r2SCAN run on CaCuO2 in Pnma finished: mean Cu spin magnetic moment including the spin polarization it induces = 0.72 μ_B
r2SCAN run on cubic Sr₂MgRuO₆ in Fm-3m, #225 finished: mean Ru spin magnetic moment including the spin polarization it induces = 1.98 μ_B
r²SCAN+U run on orthorhombic MnAl₂WO₈ in Cmmm, #65 finished: mean Mn spin magnetic moment including the spin polarization it induces = 3 μ_B
r2SCAN run on tetragonal VCoNi₂ in P4/mmm, #123 finished: mean V spin magnetic moment including the spin polarization it induces = 0.71 μ_B, mean Co spin magnetic moment including the spin polarization it induces = 0.60 μ_B
r2SCAN run on Cs3LiIrO4 in C2/c finished: mean Ir spin magnetic moment including the spin polarization it induces = 3 μ_B
r2SCAN run on orthorhombic yttrium orthoferrite in Pnma, #62 finished: mean Fe spin magnetic moment including the spin polarization it induces = 4.73 μ_B
r²SCAN+U run on cubic europium hexaboride in Pm-3m, #221 finished: mean Eu spin magnetic moment including the spin polarization it induces = 6.99 μ_B
r²SCAN+U run on monoclinic Ca₂TiWO₆ in P2₁/c, #14 finished: mean W spin magnetic moment including the spin polarization it induces = 2 μ_B
r2SCAN run on rhombohedral MnPd₃O₈ in R-3m, #166 finished: mean Mn spin magnetic moment including the spin polarization it induces = 3 μ_B
r²SCAN+U run on orthorhombic CuMg₃O₄ in Cmmm, #65 finished: mean Cu spin magnetic moment including the spin polarization it induces = 1 μ_B
r2SCAN run on BaRuTeO6 in P312 finished: mean Ru spin magnetic moment including the spin polarization it induces = 2 μ_B
r²SCAN+U+rVV10 run on monoclinic iron(II) tetrafluoroborate in C2/m, #12 finished: mean Fe spin magnetic moment including the spin polarization it induces = 4 μ_B